DFT results

r²SCAN gives LaBaN4 (C2) a density of 5.64 g/cm³, an energy above competing phases of 31 meV/atom, a cohesive energy of 5.02 eV/atom and a states at Fermi level of 0.53 per eV per atom.

B3LYP predicts that InMg31Ge16 (I-43m) has a formation energy of -0.38 eV/atom.